Simulation summary

| Crystal | Space group | Case | Theory | Remark | Result |
|---|---|---|---|---|---|
| (0001)-oriented Ir<sub>5</sub>Th surface | P6/mmm, no. 191 | - | PBE | - | γ<sub>surf</sub> 2.32 J/m2 |
| As<sub>2</sub>BiO<sub>8</sub>Tl | Pm, no. 6 | - | r2SCAN+rVV10 | - | volume 13.6 Å3/atom |
| K3Bi4Te8 | R-3m | (10-11) surface | r2SCAN | - | γ<sub>surf</sub> 0.30 J/m2 |
| (001)-oriented AlNaSi surface | P4/nmm, no. 129 | - | PBE | - | γ<sub>surf</sub> 0.24 J/m2 |
| BaCa2Mg3Si3 | P4/nmm | (001) surface | PBE | - | γ<sub>surf</sub> 0.21 J/m2 |
| LaSn2O3I | Pmma | - | r2SCAN+rVV10 | - | volume 20.5 Å3/atom |
| C<sub>2</sub>LaOs<sub>2</sub> | Fddd, no. 70 | - | r2SCAN | - | ΔE<sub>f</sub> -0.03 eV/atom |
| BaIn2Te4 | Cccm | (131) surface | r2SCAN+rVV10 | - | γ<sub>surf</sub> 0.40 J/m2 |
| YCuOSe | P4/nmm | - | r2SCAN+rVV10 | - | ΔE<sub>f</sub> -2.22 eV/atom |
| SnO grown in a hydrogen ambient (10^−2 bar, 700 °C, anion share 1) with K at a doping level of 10^19.72 cm⁻³ and given a post-growth anneal at 250 °C | - | - | VASP (PBEsol) | hydrogen from H2 or its compound with the anion, whichever gives it the lower chemical potential | log₁₀ of the hole density in cm⁻³ 19.74; log₁₀ of the charge carried by compensating defects in e per cm³ 15.9; chemical potential excess over saturation 0.182 eV |
| defect chalcopyrite CdGa<sub>2</sub>Te<sub>4</sub> | I-4, no. 82 | - | the Wannier-Mott model (on r2SCAN's masses and permittivity) | by the Wannier-Mott model | computed exciton binding energy included in the optical gap 0.02 eV |
| CoO<sub>6</sub>SbSr<sub>2</sub> | P-1, no. 2 | - | r2SCAN+U | - | magnetization M 0.00 μB/atom |
| (0001)-oriented Au<sub>3</sub>BaLa<sub>2</sub>Si<sub>3</sub> surface | P-6m2, no. 187 | - | PBE | - | γ<sub>surf</sub> 0.75 J/m2 |
| layer of Al<sub>3</sub>InP<sub>4</sub> 0.7 micrometers thick with 3 × 10¹⁶ dopants per cubic centimeter | - | - | diode avalanche simulation with ionisation coefficients from HSE06-matched PBE bands and PBE phonons | - | V_(BR) 47.4 V |
| ordered In<sub>0.5</sub>Ga<sub>0.5</sub>F<sub>3</sub> | R-3, no. 148 | - | r2SCAN | - | computed bandgap energy 5.53 eV |
| Nd4O4Se3 | Amm2 | (100) surface | r2SCAN | - | γ<sub>surf</sub> 0.96 J/m2 |